Calculated properties

| formula | symmetry | system | method | remark | result | experiment |
|---|---|---|---|---|---|---|
| Cd6S2Se3Te | Pm | +1.6% uniaxial strain along [001] | GLLB-SC | - | hole effective mass m_h* harmonically averaged over directions 0.310 m_e | - |
| C5H6IN3O2 | P212121 | - | DFT (LDA) | doubtful | hole effective mass m_h* harmonically averaged over directions 7.672 m_e | - |
| wurtzite CdS | P63mc | -2% biaxial strain in the (10-10) plane | DFT (PBEsol) | - | hole effective mass m_h* harmonically averaged over directions 0.327 m_e; E_strained − E_unstrained 5.338 meV/atom; average in-plane stress (tensile positive) -1.577 GPa | unstrained CdS (wurtzite, P63mc): hole mass = 0.8 m_e |
| UCd2O5 | C2/c | +3% biaxial strain in the (001) plane | r2SCAN+D3(BJ) | - | hole effective mass m_h* harmonically averaged over directions 2.087 m_e | - |
| SnWO5 | C2 | - | optPBE-vdW | - | hole effective mass m_h* harmonically averaged over directions 3.162 m_e | - |
| ScPS2Se2 | P1 | - | DFT (PBEsol) | - | hole effective mass m_h* harmonically averaged over directions 1.099 m_e; isotropic shear modulus μ (Hill approximation) 15.31 GPa; Young's modulus E in the Hill approximation 38.83 GPa; ν (Hill average) 0.268; longitudinal wave velocity of the polycrystalline aggregate 3.737 km s⁻¹ | - |
| CuAgSc2S3Te | Cm | on the lattice of CuAgAl2S3Te | vdW-DF | - | hole effective mass m_h* harmonically averaged over directions 0.980 m_e | - |
| Cs2RbLaF6 | Fm-3m | - | mBJ | doubtful | hole effective mass m_h* harmonically averaged over directions 2.886 m_e | - |
| C7H4BrNS | P2_1 | - | r2SCAN+D3(BJ) | doubtful | hole effective mass m_h* harmonically averaged over directions 3.976 m_e | - |
| Hg2GeS4 | I-42m | - | DFT (PBEsol) | - | hole effective mass m_h* harmonically averaged over directions 0.332 m_e; median ħω of optical transitions 4.473 eV | - |
| HfZr2Se6 | P-31c | - | SG4 | - | hole effective mass m_h* harmonically averaged over directions 0.238 m_e | - |
| Sc2Ga4AlInO12 | C2 | +2% uniaxial strain along [100] | DFT (r2SCAN) | doubtful | hole effective mass m_h* harmonically averaged over directions 2.345 m_e | - |